First-principles data

Ti2CsAsTe2 (P4/mmm) was studied in r²SCAN, where its ρ equals 4.93 g/cc, its energy relative to competing phases equals 181 meV per atom, its cohesive energy equals 3.83 eV/atom and its D(E_F) equals 0.30 per eV per atom.
Cs2LiAgF6 (P-3m1) was studied in r²SCAN, where its ρ equals 4.60 g/cc, its energy relative to competing phases equals 19 meV per atom and its cohesive energy equals 3.47 eV/atom.
Within GGA-PBE, Ba2GeSe4 (P21/m) is found to have a ρ of 4.89 g/cc and a cohesive energy of 3.94 eV/atom.
CuCs2F6 (I4/mmm) was studied in r²SCAN, where its ρ equals 4.14 g/cc, its energy relative to competing phases equals -45 meV per atom and its cohesive energy equals 3.39 eV/atom.